Calculated properties

FeCO5 [P1, #1] was studied in r2SCAN+U+rVV10, where its elastic constant (C11) equals 101 GPa, its elastic constant (C12) equals 74.9 GPa, its elastic constant (C13) equals 36.1 GPa, its elastic constant (C22) equals 184 GPa, its elastic constant (C23) equals 17.2 GPa and its elastic constant (C33) equals 79.7 GPa.
Within r2SCAN+U, Co3Cs4F10 [P-1, #2] is found to have a formation energy of -2.69 eV per atom.